ZnO (P63mc) with Ti on 6.25% of the Zn sites (2.6×10²¹ cm⁻³), periodic array of neutral dopants, at the undoped r2SCAN lattice, site symmetry m, no spin-orbit coupling by r2SCAN meta-GGA (remark: not checked against measurements; another form is close in energy, and other methods may prefer it) -> total magnetic moment per dopant 1 μB, atom-resolved magnetic moment M(Ti) 0.87 μB, magnetic moment on the nearest neighbors of Ti 0.00 μB
bromine-doped 2H-MoTe2 (P63/mmc) at a doping level of 2.6×10²⁰ atoms/cm³ (1% Te-site substitution), layered bulk, q = 0 dopants in a periodic supercell, cell fixed at the host r2SCAN+rVV10 lattice, dopant site m, spin-orbit coupling not included by LAK on r2SCAN+rVV10 geometries (remark: not checked against measurements; another form is close in energy, and other methods may prefer it) -> total magnetic moment per dopant 1 μB, atom-resolved magnetic moment M(Br) 0.02 μB, magnetic moment on the nearest neighbors of Br 1.41 μB
Ce_Mg-doped MgZnO2 (Pmc21) at 12.5% site fraction, 2.6×10²¹ Ce/cm³, ordered-alloy model without spin-orbit coupling, periodic arrangement of neutral dopant atoms, undoped bulk r2SCAN cell dimensions by r2SCAN meta-GGA (remark: not checked against measurements) -> total magnetic moment per dopant 1.1 μB, atom-resolved magnetic moment M(Ce) 0.92 μB, magnetic moment on the nearest neighbors of Ce -0.03 μB
zirconium-doped InAs (F-43m) with a dopant concentration of 5.6×10²⁰ atoms/cm³ (3.12% of the indium replaced), periodic array of neutral dopants, at the undoped r2SCAN+rVV10 lattice, site symmetry 222, no spin-orbit coupling by r2SCAN meta-GGA (remark: not checked against measurements; another form is close in energy, and other methods may prefer it; dopant states pin the Fermi level, so the carrier count is an estimate) -> total magnetic moment per dopant 0.93 μB, atom-resolved magnetic moment M(Zr) 0.50 μB, magnetic moment on the nearest neighbors of Zr -0.04 μB